Q: What does r2SCAN on HSE06 geometries give for the Mg–Mg complex (Mg_Al–Mg_Al) in AlN (charge -1, spin 1/2, about Cs symmetry, nucleus: Mg with 4 N at 1.99 to 2.14 Å, part of the defect, 2.14 Å from the atom with the most spin) (remark: the isotropic part lacks core polarization)?
A: The A_iso(²⁵Mg) is 4.92 MHz and the ²⁵Mg axial hyperfine parameter b (A∥ = a + 2b) is -1.64 MHz.

Task: estimate the HSE06 hybrid DFT result for the Na–Li complex (Na_Mg–Li_Mg) in MgO (charge 0, spin 1, about C2v symmetry, nucleus: Mg with 6 O at 2.03 to 2.13 Å, 2.03 Å from the atom with the most spin, mean of 2 alike) (remark: HSE06, which gave the structure, may spread the hole too far; the isotropic part lacks core polarization).
Answer: A_iso(²⁵Mg) 1.92 MHz and ²⁵Mg axial hyperfine parameter b (A∥ = a + 2b) -0.21 MHz